We ran SevenNet-l3i5 (machine-learned potential) on monoclinic C1 Si3 in Pm and found that its average volume per atom is 15.3 A^3/atom.
When monoclinic Br4 Cl2 La1 Sc1 in Pm (under uniaxial strain of -0.75% in the [001] direction) is calculated with PW91 (remark: doubtful: the cell may not be fully relaxed), the orientationally averaged effective hole mass (harmonic average) is 2.212 m_e.